{"formula": "non-crystalline Ge0.32Si0.1Te0.58", "xc": "r2SCAN with HSE06's shift", "remark": "a learned potential made the glass; this method failed a lab check: Tauc gap, between like materials", "theoretical band gap energy by the Tauc method [eV]": 0.583}